DFT results

Within r2SCAN meta-GGA, K₂HfH₆ (P-62m) is found to have a mh* (harmonic average over directions) of 2.469 m0. Within MGGAC, BeZn₃S₂Se₂ (Pm) is found to have a mh* (harmonic average over directions) of 0.484 m0. Within r2SCAN meta-GGA, Na₂LiInBr₂Cl₄ (P1) (remark: doubtful) is found to have a mh* (harmonic average over directions) of 4.499 m0. Within r2SCAN meta-GGA, BeCd2Zn5Se8 (R3m) is found to have a mh* (harmonic average over directions) of 0.411 m0. BiSeI (P6₃mc) was studied in SCAN+rVV10, where its mh* (harmonic average over directions) equals 1.013 m0. Within MS1, Cd₂MgS₂Te (P3m1) is found to have a mh* (harmonic average over directions) of 0.295 m0. Within SCAN, NaGaGeSe₂S₂ (C2) is found to have a mh* (harmonic average over directions) of 0.755 m0 and a formation energy referenced to the I-4 phases of NaGaGeS₄ and NaGaGeSe₄ of -2.67 meV atom⁻¹. GaAlB2As4 (Pm) was studied in HLE17, where its mh* (harmonic average over directions) equals 0.189 m0. Within GLLB-SC, Mg₂SnGeAs₄ (I-4) is found to have a mh* (harmonic average over directions) of 0.232 m0. Ca₂Sb₂O₇ (P-1) was studied in r2SCAN meta-GGA (remark: doubtful), where its mh* (harmonic average over directions) equals 4.152 m0. Cu₂SnCl₆ (R-3) was studied in TM (remark: doubtful), where its mh* (harmonic average over directions) equals 4.483 m0. Ba₄CaTe₅ (I4/mmm) was studied in HLE16, where its mh* (harmonic average over directions) equals 0.737 m0. In5AlP6 (R3) was studied in GGA-PBEsol, where its mh* (harmonic average over directions) equals 0.211 m0, its polycrystalline shear modulus in the Voigt-Reuss-Hill approximation equals 33.50 GPa, its modulus of elasticity (Hill average) equals 86.59 GPa, its stiffness matrix element C11 equals 117.8 GPa and its stiffness matrix element C12 equals 50.47 GPa. CsRb3Sr2Ca2As4 (Fmm2) was studied in rev-vdW-DF2, where its mh* (harmonic average over directions) equals 0.878 m0 and its formation energy referenced to the P-4m2 phases of Rb₂SrCaAs₂ and Cs₂SrCaAs₂ equals 1.781 meV atom⁻¹. Within r2SCAN meta-GGA, NaHgPS₄ (I-4) is found to have a mh* (harmonic average over directions) of 1.581 m0. Within r2SCAN+D4, CdZn₄O₅ (R3m) is found to have a mh* (harmonic average over directions) of 0.517 m0.